First-principles data

crystal; symmetry; system; functional; remark; result
In5AgLa; P4/mmm, #123; neutral La(Ag), relative to the pure elements, supercell of 28 atoms; PBEsol; -; energy of formation 2.01 eV
Ba2BiNbO6; I4/m; Zr substituting for Nb, 1 in 4; PBEsol; -; ΔE_sub -0.20 eV
Pt3ZnPbSb; Amm2; -; BLYP; -; density of states within about 0.4 eV of the Fermi energy 0.359 states/eV per atom
In3MgCa4; R-3m, #166; Ge(In) (14-fold site), 1 of 12 replaced; r2SCAN+SOC; -; ΔE_sub 0.00 eV
Ca5Ge3O; Fmmm; In substituting for Ge (site 3 of 3), 1 in 12; LDA; -; density of states within about 0.4 eV of the Fermi energy 0.543 states/eV per atom
Al3GdLa2F18; Immm, #71; -; HSE06; doubtful: it includes the strain energy of another functional's geometry; formation energy referenced to the Fm-3m phases of LaAlF6 and GdAlF6 2.337 meV per atom
W3NbSe8; Pmm2, #25; Cl(Se) (site 2 of 4), 1 of 16 replaced; r2SCAN+D3(BJ); -; "cell length a 3.328 Å; unit-cell parameter b 12.73 Å; c lattice constant 5.768 Å; average distance from the dopant site to its 3 nearest neighbors 2.491 Å; change in cell volume per atom -2.233 %"
Ti2CN; P3m1, #156; Mn(Ti) (site 6 of 6), 1 of 24 replaced; r2SCAN; -; "density of states within about 0.4 eV of the Fermi energy 0.278 states/eV per atom; spin polarization around the Fermi energy 5.28 %; cell spin magnetic moment 4.649 μB; maximum site-projected spin moment 3.974 μB"
In4ZnCa; -; slab cut parallel to the (110) plane, ~13 Å thick, indexed on the ordered crystal's axes; HISS; -; WF 3.71 eV
BaNiO3; P63mc; Na substituting for Ni, 1 in 6; HLE16; -; "cell spin magnetic moment 3.004 μB; maximum site-projected spin moment 0.305 μB"
Al5CuRh4; P4/mmm, #123; (101) facet, thickness t = 11.6 Å; optB88-vdW; doubtful: it includes the strain energy of another functional's geometry; specific surface energy 2.61 J m-2
Ge11Si; Pm, #6; neutral V(Ge) (site 3 of 11), supercell size: 48 atoms, chemical potential limit: Si-rich; PBEsol; doubtful; energy of formation 2.23 eV